First-principles data

(11-1) FeP4Si4 surface (space group P1, no. 1), non-spin-polarized; DFT-r2SCAN (remark: may be polar); surface formation energy 1.3 J m⁻²
(11-20) Co2Ga3 surface (space group P-3m1, no. 164), non-spin-polarized; DFT (LDA); surface formation energy 1.8 J m⁻²
(120) ordered In0.5Ga0.5N surface (space group Pmc21, no. 26); DFT-r2SCAN; surface formation energy 1.6 J m⁻²
(102) CaIn3Ni surface (space group Pnma, no. 62), non-spin-polarized; DFT-r2SCAN; surface formation energy 0.9 J m⁻²
(114) Fe5Ga2Si surface (space group I4/mmm, no. 139); DFT-r2SCAN; surface formation energy 1.5 J m⁻²
(10-1) Ge3SbTe6 surface (space group P21/m, no. 11); r2SCAN+rVV10; surface formation energy 0.2 J m⁻²
(11-21) As4MgRh6 surface (space group P-6m2, no. 187); DFT-r2SCAN; surface formation energy 1.3 J m⁻²
(10-10) CHfInNb surface (space group P63mc, no. 186); DFT-r2SCAN; surface formation energy 1.8 J m⁻²
(310) AgHo2O4 surface (space group Cmce, no. 64); DFT-r2SCAN; surface formation energy 1.3 J m⁻²
PtSi3P2 (space group P1), (102) surface; DFT-r2SCAN (remark: may be polar); surface formation energy 1.3 J m⁻²
Y3Sb5O12 (space group I-43m), (411) surface; DFT-r2SCAN (remark: perhaps lowered by a distortion); surface formation energy 0.9 J m⁻²
Sc2MgSi2 (space group P4/mbm), (211) surface; DFT-r2SCAN; surface formation energy 1.4 J m⁻²
(10-1) BaS3Sn2 surface (space group P21/m, no. 11); r2SCAN+rVV10; surface formation energy 0.4 J m⁻²
(110) Ag2HgSe4Si surface (space group I-42m, no. 121); DFT-r2SCAN (remark: perhaps lowered by a distortion); surface formation energy 0.3 J m⁻²
KNaMg2Si4O10F2 (space group C2/m), (001) surface; DFT-r2SCAN; surface formation energy 0.2 J m⁻²
(111) PbTe4Y2 surface (space group P2/m, no. 10); DFT-r2SCAN; surface formation energy 0.3 J m⁻²
(11-21) BaCa2O12Y6 surface (space group P-6, no. 174); DFT-r2SCAN; surface formation energy 1.3 J m⁻²
(103) BBe3Co4 surface (space group P4/mmm, no. 123); DFT-PBEsol; surface formation energy 3.0 J m⁻²
Li8SrAl4 (space group I4/mmm), (110) surface; DFT-r2SCAN; surface formation energy 0.7 J m⁻²
(011) GeHgS surface (space group Pmmn, no. 59); r2SCAN+rVV10; surface formation energy 0.3 J m⁻²
(011) Ca2MgPd2 surface (space group Immm, no. 71); DFT-PBEsol; surface formation energy 0.9 J m⁻²
InCr(BO3)2 (space group R-3), (10-14) surface; r2SCAN+U+rVV10; surface formation energy 1.3 J m⁻²
(110) SiTe surface (space group Pnma, no. 62); r2SCAN+D4; surface formation energy 0.2 J m⁻²
(10-13) AgCd7 surface (space group P-6m2, no. 187); DFT-PBEsol; surface formation energy 0.6 J m⁻²
(111) CoFe5 surface (space group Cmmm, no. 65); DFT-r2SCAN; surface formation energy 2.8 J m⁻²
(10-11) Au3In4Sr2 surface (space group P-62m, no. 189); DFT-r2SCAN; surface formation energy 0.8 J m⁻²
La(IO3)3 (space group Cc), (101) surface; DFT-r2SCAN (remark: perhaps lowered by a distortion); surface formation energy 0.4 J m⁻²
(001) Cr8Re surface (space group I4/mmm, no. 139); DFT-r2SCAN; surface formation energy 2.6 J m⁻²
(114) ordered Mg0.75Cd0.25Te surface (space group P-4m2, no. 115); r2SCAN+rVV10; surface formation energy 0.5 J m⁻²
(100) Ag2CdSSe3Si surface (space group P1, no. 1); DFT-r2SCAN; surface formation energy 0.3 J m⁻²
(101) AsHf4Ni surface (space group I422, no. 97), non-spin-polarized; DFT-r2SCAN; surface formation energy 2.0 J m⁻²
(101) Nd2O11Te4 surface (space group C2/c, no. 15); DFT-r2SCAN; surface formation energy 0.4 J m⁻²